Simulation summary

compound & symmetry & method & result \\
\hline
Fr$_2$ZnSe$_2$ & Ibam, No. 72 & r²SCAN+rVV10 & V$_{zz}$(Fr) -11.1 ×10²¹ V/m²; Fr-site field-gradient asymmetry parameter 0.53; V$_{zz}$(Zn) -1.56 ×10²¹ V/m²; Zn-site field-gradient asymmetry parameter 0.45; Zn quadrupolar coupling constant C$_Q$ (absolute value) 4.61 MHz; max. NQR freq. (Zn) 1.33 MHz \\
Tl$_2$AgBrCl$_3$ & Amm2, No. 38 & r²SCAN+rVV10 & V$_{zz}$(Tl) 2.04 ×10²¹ V/m²; Tl-site field-gradient asymmetry parameter 0.89; V$_{zz}$(Ag) 6.28 ×10²¹ V/m²; Ag-site field-gradient asymmetry parameter 0.14; V$_{zz}$(Br) 31.9 ×10²¹ V/m²; Br-site field-gradient asymmetry parameter 0.01 \\
BaSn$_2$Sb$_2$ & I4/mmm, No. 139 & r²SCAN+rVV10 & V$_{zz}$(Ba) -7.66 ×10²¹ V/m²; Ba-site field-gradient asymmetry parameter 0.00; Ba quadrupolar coupling constant C$_Q$ (absolute value) 43.7 MHz; max. NQR freq. (Ba) 21.9 MHz; V$_{zz}$(Sn) -11.5 ×10²¹ V/m²; Sn-site field-gradient asymmetry parameter 0.00 \\
TiCu2P & I41/amd & DFT-r2SCAN & V$_{zz}$(Ti) -1.99 ×10²¹ V/m²; Ti-site field-gradient asymmetry parameter 0.05; Ti quadrupolar coupling constant C$_Q$ (absolute value) 11.9 MHz; max. NQR freq. (Ti) 2.55 MHz; V$_{zz}$(P) 2.01 ×10²¹ V/m²; P-site field-gradient asymmetry parameter 0.03 \\
Sr3Pd2Sb3 & Cmcm & r²SCAN+rVV10 & V$_{zz}$(Pd) 4.45 ×10²¹ V/m²; Pd-site field-gradient asymmetry parameter 0.62; Pd quadrupolar coupling constant C$_Q$ (absolute value) 71.0 MHz; max. NQR freq. (Pd) 20.0 MHz \\
La$_{12}$Co$_6$Ag & Im$\bar{3}$, No. 204 & DFT-r2SCAN & V$_{zz}$(La) -9.06 ×10²¹ V/m²; La-site field-gradient asymmetry parameter 0.31; La quadrupolar coupling constant C$_Q$ (absolute value) 45.1 MHz; max. NQR freq. (La) 9.58 MHz; V$_{zz}$(Co) -3.55 ×10²¹ V/m²; Co-site field-gradient asymmetry parameter 0.17 \\
YbCu4Al8 & I4/mmm & DFT-r2SCAN & V$_{zz}$(Cu) -2.25 ×10²¹ V/m²; Cu-site field-gradient asymmetry parameter 0.70; Cu quadrupolar coupling constant C$_Q$ (absolute value) 12.0 MHz; max. NQR freq. (Cu) 6.46 MHz \\
BiCoO3 & Pnma & r²SCAN+U & V$_{zz}$(Bi) -19.6 ×10²¹ V/m²; Bi-site field-gradient asymmetry parameter 0.72; Bi quadrupolar coupling constant C$_Q$ (absolute value) 200 MHz; max. NQR freq. (Bi) 31.8 MHz; V$_{zz}$(Co) 12.9 ×10²¹ V/m²; Co-site field-gradient asymmetry parameter 0.22 \\
YCoNi & P$\bar{6}$m2, No. 187 & DFT-r2SCAN & V$_{zz}$(Y) -5.03 ×10²¹ V/m²; Y-site field-gradient asymmetry parameter 0.30; V$_{zz}$(Co) 0.72 ×10²¹ V/m²; Co-site field-gradient asymmetry parameter 0.12; Co quadrupolar coupling constant C$_Q$ (absolute value) 7.30 MHz; max. NQR freq. (Co) 1.56 MHz \\
La$_3$RuSn & P$\bar{1}$, No. 2 & DFT-r2SCAN & V$_{zz}$(Ru) -13.4 ×10²¹ V/m²; Ru-site field-gradient asymmetry parameter 0.83; Ru quadrupolar coupling constant C$_Q$ (absolute value) 149 MHz; max. NQR freq. (Ru) 40.6 MHz; V$_{zz}$(Sn) 5.86 ×10²¹ V/m²; Sn-site field-gradient asymmetry parameter 0.39 \\
pentacopper silicide & Cmmm, No. 65 & DFT-r2SCAN & V$_{zz}$(Si) -0.25 ×10²¹ V/m²; Si-site field-gradient asymmetry parameter 0.44 \\
Th5AsS4 & Immm & DFT-r2SCAN & V$_{zz}$(As) -2.04 ×10²¹ V/m²; As-site field-gradient asymmetry parameter 0.35; As quadrupolar coupling constant C$_Q$ (absolute value) 15.3 MHz; max. NQR freq. (As) 7.82 MHz \\